Calculated properties

Task: estimate the rev-vdW-DF2 result for tetragonal CsPb2F5 (I4/mmm, no. 139) (remark: without LO-TO splitting).
Answer: highest zone-center phonon frequency 306 cm⁻¹

Task: estimate the DFT (LDA) result for monoclinic C6H4Br2S (P21/c, no. 14).
Answer: hole mass (harmonic mean over directions) 2.512 m_e